Calculated properties

At the HSE06 level, the (O(i) + F(i)) complex in zinc-blende Si0.5Ge0.5 (an ordered alloy, charge 0, spin 1/2, about Cs symmetry, nucleus: F with 1 Si at 1.69 Å, part of the defect, 4.48 Å from the atom with the most spin) (remark: this charge is never the stable one; sensitive to the k-mesh; in a test radical the isotropic part was over 25% off the all-electron value) shows a principal ¹⁹F hyperfine value (smallest in size) of 5.55 MHz, a principal ¹⁹F hyperfine value (middle in size) of 5.80 MHz, a principal ¹⁹F hyperfine value (largest in size) of 59.4 MHz and a core-polarization part of the isotropic ¹⁹F hyperfine coupling of -11.9 MHz.

At the HSE06 level, the (Sc(Hf) + F(O)) complex in ferroelectric orthorhombic hafnium(IV) oxide (charge -1, spin 1/2, on the O site with 3 Hf at a mean 2.10 Å, about C1 symmetry, nucleus: F with 1 Sc at 2.14 Å and 2 Hf at 2.18 to 2.32 Å, part of the defect, 2.32 Å from the atom with the most spin) (remark: this charge is never the stable one; the electron may be partly the host's own; in a test radical the isotropic part was over 25% off the all-electron value) shows a principal ¹⁹F hyperfine value (smallest in size) of 236 MHz, a principal ¹⁹F hyperfine value (middle in size) of 236 MHz, a principal ¹⁹F hyperfine value (largest in size) of 336 MHz and a core-polarization part of the isotropic ¹⁹F hyperfine coupling of -16.9 MHz.

According to HSE06, the (F(i) + Al(Zr)) complex in monoclinic zirconium(IV) oxide in P21/c (charge -1, spin 1/2, about C1 symmetry, nucleus: F with 3 Zr at 2.15 to 2.64 Å and 3 O at 2.40 to 2.44 Å, part of the defect, 2.4 Å from the atom with the most spin) (remark: this charge is never the stable one; in a test radical the isotropic part was over 25% off the all-electron value) has a principal ¹⁹F hyperfine value (smallest in size) of -1.14 MHz, a principal ¹⁹F hyperfine value (middle in size) of -6.43 MHz, a principal ¹⁹F hyperfine value (largest in size) of -12.1 MHz and a core-polarization part of the isotropic ¹⁹F hyperfine coupling of -0.93 MHz.

At the HSE06 level, the (N(O) + F(O)) complex in alpha-aluminum(III) oxide (charge -1, spin 1/2, about C1 symmetry, nucleus: F with 3 Al at 1.75 to 2.10 Å, part of the defect, 2.41 Å from the atom with the most spin) (remark: this charge is never the stable one; in a test radical the isotropic part was over 25% off the all-electron value) shows a principal ¹⁹F hyperfine value (smallest in size) of 1755 MHz, a principal ¹⁹F hyperfine value (middle in size) of 1761 MHz, a principal ¹⁹F hyperfine value (largest in size) of 2044 MHz and a core-polarization part of the isotropic ¹⁹F hyperfine coupling of -27.9 MHz.

According to HSE06, the (H(i) + F(O)) complex in tetragonal zirconium(IV) silicate (ZrSiO4) in I41/amd (charge -1, spin 1/2, about C1 symmetry, nucleus: F with 1 Si at 1.96 Å, 1 H at 2.03 Å and 2 Zr at 2.25 to 2.30 Å, part of the defect, 2.3 Å from the atom with the most spin) (remark: in a test radical the isotropic part was over 25% off the all-electron value) has a principal ¹⁹F hyperfine value (smallest in size) of -0.48 MHz, a principal ¹⁹F hyperfine value (middle in size) of -8.12 MHz, a principal ¹⁹F hyperfine value (largest in size) of 33.9 MHz and a core-polarization part of the isotropic ¹⁹F hyperfine coupling of -1.50 MHz.